First-principles data

## pyrochlore Lu2Hf2O7 (space group Fd-3m)
MACE-MPA-0 (machine-learned potential) results
G_VRH: 104.7 GPa
VRH Young's modulus: 266.0 GPa
elastic stiffness c11: 359.1 GPa
elastic stiffness c12: 110.5 GPa
elastic stiffness c44: 93.29 GPa
Poisson's ratio from the Hill-averaged bulk and shear moduli: 0.271